Computed values

Within r2SCAN meta-GGA, BaSr2Al5 intermetallic (No. 194) is found to have a formation energy per atom of -0.31 eV per atom.